Calculated properties

Al$_{3}$CuFe$_{2}$ (space group P4/mmm), (110) surface, t$_{film}$ = 4.1 Å; r2SCAN; electron work function 4.5 eV
C$_{2}$NZr$_{6}$ (space group P4$_{2}$/mnm), (100) surface, t$_{film}$ = 10.8 Å; r2SCAN; electron work function 3.0 eV
FeNiTi$_{4}$ (space group Cmmm), (100) surface, t$_{film}$ = 8.4 Å; HISS; electron work function 4.0 eV
AgPdSn$_{4}$ (space group P4/mmm), (101) surface, t$_{film}$ = 15.1 Å; PBEsol; electron work function 4.2 eV
PtSi2 (space group Pnnm), (001) surface, 12.5 Å film; r2SCAN; electron work function 4.8 eV
Ag$_{6}$Ba$_{2}$In (space group P$\bar{3}$m1), (10$\bar{1}$1) surface, t$_{film}$ = 8.2 Å; PBEsol; electron work function 3.4 eV
La5NiTe2 (space group Pbam), (010) surface, 18.8 Å film; PBEsol; electron work function 2.8 eV
Mo$_{2}$N$_{4}$TiV (space group P$\bar{6}$m2), (11$\bar{2}$0) surface, t$_{film}$ = 5.6 Å; r²SCAN+SOC; electron work function 3.7 eV
Si2Te3 (space group P-31m), sheet, 1 layer; rVV10; electron work function 4.9 eV
TiPdP (space group Pnma), (001) surface, 14.6 Å film; MS-B86bl; electron work function 3.7 eV
NbNi4P2 (space group P42/mnm), (001) surface, 8.8 Å film; LDA; electron work function 5.0 eV
Mn5FeCo6 (space group Cmmm), (010) surface, 11.9 Å film; HSE06; electron work function 4.0 eV
ordered Hf$_{0.5}$Ti$_{0.5}$Ni (space group P2$_{1}$/m), (100) surface, t$_{film}$ = 4.7 Å; HSE06; electron work function 4.0 eV
β-Mn-type Al$_{2}$CMo$_{3}$, (001) surface, t$_{film}$ = 3.4 Å; PBEsol; electron work function 4.3 eV
IrO3 (space group R-3c), (11-20) surface, 12.0 Å film; MS-PBEl; electron work function 6.5 eV
NiAu2, (001) film, about 13 Å thick, with Cu for the outermost Au; PBEsol; electron work function 4.7 eV